Calculated properties

TiPtSi (F4̄3m, No. 216) | GGA-PBEsol | compression modulus 178 GPa
MoSiC₂ (P4̄m2, No. 115) | SevenNet-0 (machine-learned potential) | compression modulus 188 GPa